First-principles data

OSG (SiCOH) with a Si-CH₂-Si to Si-O-Si ratio of 1:3 (Si₃₂C₁₆O₄₈H₃₂ cell), reaction Si-O + HBr → Si-Br + H-O of one molecule with one Si-O bond, TS structure for a 1.62 Å scissile bond chosen as representative, where the attacked silicon has 4 O ligands and the leaving oxygen binds 2 Si at 144° to the bond | r2SCAN+rVV10 (remark: the glass is a bond-switching model; the attacked bond doesn't fully break) | Bader charge on the attacked Si atom: 3.16 e | leaving O Bader charge: -1.51 e | net Bader charge on the reacting molecule's Br: -0.69 e | Bader charge of the transferred hydrogen: 0.66 e